First-principles data

ScI3 adsorbed on the I-precovered (5.2 nm⁻²), Al/Sc-terminated Al3Sc(111) surface, 1.16 nm² cell / rev-vdW-DF2 (remark: this method missed its lab check on clean surfaces; an adsorbed state may be short-lived) / E_ad (negative = bound): -0.84 eV / ΔΔE_ads vs. clean surface (positive = weaker binding): 2.76 eV